Calculated properties

a (100)-oriented MgZn$_2$Te$_3$ surface (#119) (film thickness 4.4 Å) was studied in HSE06, where its electron affinity equals 2.9 eV.
Within HSE06, a (001)-oriented PtNi$_2$ surface (#141) (film thickness 11.0 Å) is found to have a work function of 4.9 eV.